Calculated properties

| crystal | symmetry | case | method | result |
|---|---|---|---|---|
| (101) intermetallic Ta5W4Al surface | P4/mmm, tetragonal | 9.6 Å slab | optB88-vdW | near-Fermi-level density of states (DOS, window half-width ≈ 0.2 eV) 0.748 states/eV per atom |
| rubidium actinium osmium oxide (Rb2AcOsO6) | Fm-3m, cubic | Ba dopant on a Rb site, 1 out of 8 | GGA-PBEsol | energy of substitution -2.7 eV |